Computed values

the product complex of the gas-phase abstraction PtF6 + SiH3 → PtF5 + SiH3F, doublet | ωB97X-D3(BJ) | Pt-F bond length (bond that breaks during the reaction) 2.10 Å | Mayer bond order (MBO) of the Pt–F bond cleaved during the reaction 0.28 | silicon–fluorine distance for the bond that the reaction forms 1.69 Å | silicon-fluorine bond order from Mayer analysis for the bond that the reaction forms 0.76
product complex for the gas-phase ligand-exchange reaction PtF6 + Al(CH3)3 → Pt(CH3)F5 + Al(CH3)2F, triplet | ωB97X-D3(BJ) | Pt-F bond length (bond that breaks during the reaction) 3.94 Å | Mayer bond order (MBO) of the Pt–F bond cleaved during the reaction 0.00 | Al-C bond length (bond that breaks during the reaction) 3.48 Å | Mayer bond order (MBO) of the Al–C bond cleaved during the reaction 0.00 | platinum–carbon distance for the bond that the reaction forms 2.04 Å | platinum-carbon bond order from Mayer analysis for the bond that the reaction forms 0.94